[binary-encounter-Bethe (BEB) theory on Hartree-Fock orbitals with an ωB97M-V threshold] gaseous PtF3, name: platinum trifluoride (remark: not checked against measurements; Hartree-Fock's electronic state may differ from DFT's): maximum total ionisation cross section by electron impact = 7.26 Å², peak position of the electron-impact ionization cross section = 114 eV
[binary-encounter-Bethe (BEB) theory on Hartree-Fock orbitals with an ωB97M-V threshold] gaseous GaMe3(AsH3), name: (arsine)trimethylgallium (remark: not checked against measurements): maximum total ionisation cross section by electron impact = 17.6 Å², peak position of the electron-impact ionization cross section = 68 eV
[binary-encounter-Bethe (BEB) theory on Hartree-Fock orbitals with an ωB97M-V threshold] gaseous AlOF, name: fluorooxoaluminium (remark: not checked against measurements): maximum total ionisation cross section by electron impact = 5.44 Å², peak position of the electron-impact ionization cross section = 86 eV
[binary-encounter-Bethe (BEB) theory on Hartree-Fock orbitals with an ωB97M-V threshold] gaseous OSiMe3, name: trimethylsiloxyl radical: maximum total ionisation cross section by electron impact = 12.5 Å²
[binary-encounter-Bethe (BEB) theory on Hartree-Fock orbitals with an ωB97M-V threshold] gaseous SiCl3(acac), name: (acetylacetonato)trichlorosilane (remark: not checked against measurements): maximum total ionisation cross section by electron impact = 24.5 Å², peak position of the electron-impact ionization cross section = 78 eV
[binary-encounter-Bethe (BEB) theory on Hartree-Fock orbitals with an ωB97M-V threshold] gaseous PtI4, name: platinum tetraiodide (remark: not checked against measurements; its ionization threshold is unsure; Hartree-Fock's electronic state may differ from DFT's): maximum total ionisation cross section by electron impact = 24.9 Å², peak position of the electron-impact ionization cross section = 58 eV
[binary-encounter-Bethe (BEB) theory on Hartree-Fock orbitals with an ωB97M-V threshold] gaseous SnEtCl3, name: trichloro(ethyl)tin (remark: not checked against measurements): maximum total ionisation cross section by electron impact = 17.4 Å², peak position of the electron-impact ionization cross section = 71 eV
[binary-encounter-Bethe (BEB) theory on Hartree-Fock orbitals with an ωB97M-V threshold] gaseous AlH3(PMe3), name: trihydrido(trimethylphosphine)aluminium (remark: not checked against measurements): maximum total ionisation cross section by electron impact = 16.8 Å², peak position of the electron-impact ionization cross section = 64 eV
[binary-encounter-Bethe (BEB) theory on Hartree-Fock orbitals with an ωB97M-V threshold] gaseous ZrOF, name: fluorooxozirconium (remark: not checked against measurements; Hartree-Fock's electronic state may differ from DFT's): maximum total ionisation cross section by electron impact = 6.75 Å², peak position of the electron-impact ionization cross section = 84 eV
[binary-encounter-Bethe (BEB) theory on Hartree-Fock orbitals with an ωB97M-V threshold] gaseous dmamp, name: 1-dimethylamino-2-methyl-2-propoxyl radical: maximum total ionisation cross section by electron impact = 18.6 Å²
[binary-encounter-Bethe (BEB) theory on Hartree-Fock orbitals with an ωB97M-V threshold] gaseous SeOCl2, name: dichlorooxoselenium (remark: not checked against measurements): maximum total ionisation cross section by electron impact = 10.3 Å², peak position of the electron-impact ionization cross section = 78 eV
[binary-encounter-Bethe (BEB) theory on Hartree-Fock orbitals with an ωB97M-V threshold] gaseous BCl3(PMe3), name: trichloro(trimethylphosphine)boron (remark: not checked against measurements): maximum total ionisation cross section by electron impact = 22.6 Å², peak position of the electron-impact ionization cross section = 72 eV